Calculated properties

| Compound | Space group | System | Method | Remark | Result |
|---|---|---|---|---|---|
| NiAuGe2 | Pmn21 | - | PBEsol | - | energy of formation -0.10 eV per atom |
| MgMn4S6 | R-3 | -3.6% biaxial strain in the (0001) plane | PBE | - | density of states within about 0.4 eV of the Fermi level 0.590 states/eV per atom; spin polarisation near the Fermi level 0.22 %; largest spin moment on one atom 2.840 μB |
| HfZrTi2S8 | C222 | - | PBE0 | - | theoretical smallest direct gap 1.187 eV |
| TiSiP2I2 | Pm | at 0.5 GPa | LDA | - | density of states within about 0.2 eV of the Fermi level 0.311 states/eV per atom |
| GeBi2Se2Te2 | I-4m2, No. 119 | - | LDA | - | volume 28.2 Å³ per atom |
| SnHfPb2O6 | P4mm, No. 99 | - | PBE | - | mean electron mass 0.36 electron masses |
| NbV2Si6 | C222 | - | r2SCAN+rVV10 | doubtful: it includes the strain energy of another functional's geometry | energy of formation -0.47 eV per atom |
| MoSSe | P63mc, No. 186 | (0001) in-plane biaxial strain of +2.4%, no out-of-plane cell relaxation | PBE+D3(BJ) | - | mean distance to the nearest neighbour 2.462 Å; shortest distance from Se to its first shell of neighbours 2.539 Å; longest distance from Se to its first shell of neighbours 2.539 Å |